crystal  space group  system  experiment  method  transverse elastic wave velocity in the polycrystal [km s⁻¹]  elastic Debye temperature θD [K]
wurtzite LiBr  -  -  LiBr (NaCl structure, Fm-3m): Debye temperature 274 K (from elastic constants, near 0 K); LiBr (rock salt, Fm-3m): transverse speed of sound 2.083 km/s (295 K, Hill average of single-crystal elastic constants, ultrasonic pulse)  PBE+D3(BJ)  1.373  158.9
Ca3ZnO4  #221  -  -  DFT (PBE)  4.327  603.2
HfTaN  #31  Pmn21-ordered, unlike-pair fraction 42%  -  MACE-MPA-0 (machine-learned potential)  2.600  355.4
B3P2Sb  #44  -  -  DFT (PBE)  5.387  736.7
ZrGeO4  #65  -  -  DFT-LDA  4.376  657.2
B3AlN2P2  #156  -  -  DFT (PBEsol)  6.528  1001
ScGaAlN3  #44  -  -  DFT (PBE)  4.886  750.4
CGe4Si7  #8  -  -  r2SCAN meta-GGA  4.280  527.6
Y2InN3  C2/m  -  -  MACE-MPA-0+D3(BJ) (machine-learned potential)  3.814  525.4
SnSi4C5  I-4  -  -  GFN1-xTB (tight binding)  5.370  783.6
TaMo  #65  -  -  DFT (PBEsol)  2.478  326.4
TaNb2W3  #1  -  -  PET-OMat-S (machine-learned potential)  2.122  276.1